Computed values

Task: estimate the r²SCAN result for Sc2Mg3Al2 (Cmmm).
Answer: average Bader charge of Sc 1.22 e, average Bader charge of Mg 0.15 e and average Bader charge of Al -1.43 e

Task: estimate the r²SCAN result for Mg4PdPt15 (P4/mmm).
Answer: 450 nm reflectance 63 %, 550 nm reflectance 66 %, 633 nm reflectance 70 % and 650 nm reflectance 70 %

Task: estimate the r²SCAN result for Pd5Zn2In (I4/mmm).
Answer: Bader volume averaged over Pd sites 16.5 Å3, Bader volume averaged over Zn sites 10.9 Å3 and Bader volume averaged over In sites 15.1 Å3

Q: What does r²SCAN give for ScFe2Al4 (I4/mmm)?
A: The electric field gradient V_zz at Al is -1.58 ×10²¹ V/m², the Al-site field-gradient asymmetry parameter is 0.50, the modulus of the aluminum nuclear quadrupole coupling e²Qq/h is 5.61 MHz and the position of the highest-frequency peak in the aluminum NQR spectrum is 1.61 MHz.

Q: What does r2SCAN+rVV10 give for C20H12FeN8Pd (P-1)?
A: The E_form is 0.10 eV per atom.

Q: What does r²SCAN give for Bi6NpO12 (R-3)?
A: The J_s is 0.038 T.

Q: What does r²SCAN give for Hf4Sb2AsP (P-3m1)?
A: The theoretical band-gap energy (incl. SOC) is 0.00 eV.

Q: What does r2SCAN shifted to the HSE06 gap give for KH3P2O6 (P21/c)?
A: The refractive index extrapolated to infinite wavelength is 1.56, the optical dielectric constant is 2.42, the n at 589 nm is 1.57, the optical birefringence (λ → ∞) is 0.037, the optical anisotropy Δn (589 nm) is 0.038 and the Abbe coefficient is 63.

Task: estimate the r²SCAN result for Zr6AgIn (Pm-3).
Answer: Zr-4d N(E_F) per eV per Zr atom 1.07, Ag-4d N(E_F) per eV per Ag atom 0.065, In-5s N(E_F) per eV per In atom 0.030 and In-5p N(E_F) per eV per In atom 0.17

Task: estimate the r²SCAN result for LiPdPt6 (Fm-3m).
Answer: Pd-4d N(E_F) per eV per Pd atom 1.37 and Pt-5d N(E_F) per eV per Pt atom 1.08

Task: estimate the r2SCAN+U result for Rb2WF6 (P-3m1).
Answer: E_form -2.97 eV per atom

Q: What does r²SCAN give for NpCu4Al8 (I4/mmm)?
A: The density of states at the Fermi level with spin-orbit coupling is 0.23 per eV per atom.